Calculated properties

Formula & Space group & Theory & Magnetic moment [μB/atom] \\
\hline
rhombohedral WMg3Cu4O8 & R-3m & HSE & 0.00 \\
Sr24HfOsW6N32 & P1 & r2SCANh & 0.00 \\
tetragonal ZrMgLi2O4 & I-4m2 & r²SCAN & 0.00 \\
3C-SiC & F-43m & r2SCAN+rVV10 & 0.00 \\